| formula | symmetry | case | measured | functional | remark | result |
|---|---|---|---|---|---|---|
| cubic Ag₃Pd | Pm3̄m, #221 | - | - | DFT (PBE) | doubtful: it includes the strain energy of another functional's geometry | mixing energy relative to Ag and Pd in the Fm3̄m structure -55.22 meV/atom |
| cubic ordered Sn₀.₃₇₅Si₀.₁₂₅Ge₀.₅ | P4̄3m, #215 | Sb atom occupying a Sn lattice site, 1 in 12 | - | TPSS | doubtful: it includes the strain energy of another functional's geometry | energy of substitution 0.64 eV |
| CdI2-type Cl₂Mg | - | 2D sheet, 1 layer | bulk Cl2Mg (R-3m): band gap = 9.2 eV | DFT-LDA | - | calculated E_g^dir 5.896 eV |
| tetragonal AuSn₃ | P4/mmm, #123 | (110) face, 8.4 Å film | - | DFT-LDA | - | vacuum work function 4.60 eV |
| orthorhombic GeSeSnTe | Pmc2₁, #26 | 2D sheet, 1 layer | - | rev-vdW-DF2 | - | mean nearest-neighbour (NN) spacing 2.717 Å; thickness d from the bottommost to the topmost atom 2.761 Å; a-axis length 4.205 Å; b-axis length 4.668 Å |
| rock-salt PbTe | - | (110) face, 9.3 Å film | PbTe (Fm-3m): electron affinity = 4.6 eV | WC | - | electron affinity 3.92 eV |
| MgCu2-type Al₂Sr | - | neutral Sr-site vacancy, 24-atom cell | - | DFT (PBE) | - | density of states N(E) averaged over approximately E_F ± 0.4 eV 0.541 states/eV per atom |
| tetragonal As₂CaPd₂ | I4/mmm, #139 | neutral As-on-Pd antisite defect, 25-atom cell | - | optB88-vdW | - | density of states N(E) averaged over approximately E_F ± 0.4 eV 0.390 states/eV per atom |
| cubic ordered CsBr₀.₇₅Cl₀.₂₅ | Im3̄m, #229 | - | - | HSE06@PBE | - | calculated band gap 5.88 eV |
| trigonal O₂Sn | P3₁21, #152 | (0001) face, 10.6 Å film | O2Sn (P42/mnm): electron affinity = 4.8 eV | HSE06@PBE | - | electron affinity 5.58 eV |
| rhombohedral Al₂BiLuO₆ | R3, #146 | - | - | DFT (PBEsol) | - | ΔE_f -2.67 eV atom⁻¹ |
| NiAuSn8 | C222 | - | - | DFT (PBE) | - | calculated band gap 0.00 eV |
| rhombohedral CoPd | R3̄m, #166 | (112̄0) face, 5.4 Å film | - | DFT (PBE) | - | mean nearest-neighbour (NN) spacing 2.469 Å; film thickness (nucleus to nucleus) 4.131 Å; smallest interatomic separation 2.374 Å |
| InGaSe2 | P63mc | sheet, 3 layers | - | LDA+SOC | doubtful | electron affinity 5.27 eV |
| AlB2-type VB2 | P6/mmm | Ti substituting for V, 1 in 8 | - | PBE+rVV10L | - | density of states N(E) averaged over approximately E_F ± 0.4 eV 0.402 states/eV per atom |
| hexagonal GaNi₆PSn | P6̄, #174 | - | - | DFT (r2SCAN) | doubtful: it includes the strain energy of another functional's geometry | ΔE_f -0.33 eV atom⁻¹ |